First-principles data

- SiCl adlayer on the Si-terminated CoSi2(111) surface, cell cross-section 1.12 nm^2: rev-vdW-DF2 work function (9.9 per nm²) 5.43 eV, mean Bader charge per adsorbate (9.9 per nm²) 0.06 e
- single Ni atom on free-standing monolayer 1H-TaS2 with one S of the top layer substituted by O, adsorbed from above, 48-atom sheet supercell: rev-vdW-DF2 work function (on the atom's side) 5.88 eV
- IrAl in Pm-3m, free-standing 1.56 nm diameter [111] nanowire, 74 atoms per repeat, as Al37Ir37: PBEsol on rescaled r2SCAN geometries (remark: this method missed its lab check on elements' work functions) work function 5.06 eV
- CO adlayer on the Ru/Si-terminated RuSi(110) surface (CsCl structure), cell cross-section 0.97 nm^2: rev-vdW-DF2 (remark: a forced packing, past saturation) work function (13.4 per nm²) 5.69 eV, mean Bader charge per adsorbate (13.4 per nm²) -0.30 e, work function (14.4 per nm²) 5.74 eV, mean Bader charge per adsorbate (14.4 per nm²) -0.32 e
- molybdenum disilicide in I4/mmm, self-supporting film (orientation (001), thickness 1.17 nm), atomic layers: 9, termination: Si on Mo (both surfaces), as-cut outer layer spacing: 1.29 Å, adsorbate: F (ordered, top surface), coverage: 9.7 atoms/nm²: RPBE on rescaled r2SCAN geometries (remark: this method missed its lab check on elements' work functions) work function (mean of the top and bottom faces) 5.39 eV
- adlayer of tmeda on Co(0001), 1.33 nm² cell, tmeda: tetramethylethylenediamine: rev-vdW-DF2 work function (0.8 per nm²) 3.76 eV, mean Bader charge per adsorbate (0.8 per nm²) 0.06 e, work function (1.5 per nm²) 3.29 eV, mean Bader charge per adsorbate (1.5 per nm²) 0.01 e, work function (2.3 per nm²) 3.23 eV, mean Bader charge per adsorbate (2.3 per nm²) -0.02 e
- NH3* on Ir(211), cell cross-section 1.09 nm^2: rev-vdW-DF2 work function (0.9 per nm²) 4.57 eV, mean Bader charge per adsorbate (0.9 per nm²) 0.22 e, work function (3.7 per nm²) 2.72 eV, mean Bader charge per adsorbate (3.7 per nm²) 0.14 e, work function (5.5 per nm²) 2.09 eV, mean Bader charge per adsorbate (5.5 per nm²) 0.08 e
- initially bare Al(100), after adsorbing 6.3 O per nm², 1.27 nm² cell: RPBE//r2SCAN+rVV10 (remark: a rebuilt layer, which a real surface needn't reach; r2SCAN+rVV10 missed its lab check on level shifts) work function 3.81 eV, change in work function from the unmodified surface -0.43 eV
- one Ta atom on a free-standing octahedral (1T) TiS2 monolayer missing one S atom from the upper face and a nearest S atom from the lower face, adatom binding site, substrate supercell of 46 atoms: r2SCAN+rVV10 work function (on the atom's side) 5.13 eV
- coherently strained Os on Ni(110), 3 ML: r2SCAN+rVV10 work function 5.40 eV, shortest distance from the first layer to substrate Ni 2.51 Å, Bader charge per atom of the first layer -0.10 e, magnitude of the top layer's Hirshfeld spin moment per atom 0.03 μB, top layer's d-band centre relative to the Fermi level -1.88 eV
- ruthenium silicide Ru2Si in Pnma, self-supporting film (orientation (001), thickness 0.99 nm), 16 atomic planes, both surfaces ending in Si 0.24 Å above the adjacent Ru plane as cut: PBEsol on rescaled r2SCAN geometries (remark: this method missed its lab check on elements' work functions) work function 4.58 eV
- coherently strained Ti on Pt(111), θ = 1 ML: r2SCAN+rVV10 (remark: the slab's magnetism may be an artefact) work function 4.39 eV, shortest distance from the first layer to substrate Pt 2.67 Å, Bader charge per atom of the first layer 0.57 e, magnitude of the top layer's Hirshfeld spin moment per atom 1.27 μB, top layer's d-band centre relative to the Fermi level 1.17 eV
- O/RuAl(110) with 8.0 O atoms nm⁻² adsorbed on the originally clean surface, 1.00 nm^2 surface supercell: rev-vdW-DF2//r2SCAN+rVV10 (remark: a rebuilt layer, which a real surface needn't reach; r2SCAN+rVV10 missed its lab check on level shifts; r2SCAN+rVV10's magnetism here may be an artefact) work function 5.13 eV, change in work function from the unmodified surface 0.20 eV
- epitaxial Rh film lattice-matched in plane to the bare TiC(100) substrate, θ = 1 ML: r2SCAN+rVV10 work function 3.53 eV, shortest distance from the first layer to substrate C 1.91 Å, Bader charge per atom of the first layer -0.26 e, magnitude of the top layer's Hirshfeld spin moment per atom 0.00 μB, top layer's d-band centre relative to the Fermi level -1.47 eV
- bare W(110), full inhibitor layer of chlorotrimethylsilane (bound by SiMe3Cl → SiC3H9* + Cl*), 1.48 nm² cell, 2.0 molecules per nm²: r2SCAN+rVV10 (remark: its electronic state is in doubt) work function 3.50 eV
- coherently strained Nb on Pd(110), 3 ML: r2SCAN+rVV10 (remark: the slab's magnetism may be an artefact) work function 3.81 eV, shortest distance from the first layer to substrate Pd 2.71 Å, Bader charge per atom of the first layer 0.77 e, magnitude of the top layer's Hirshfeld spin moment per atom 0.42 μB, top layer's d-band centre relative to the Fermi level 0.76 eV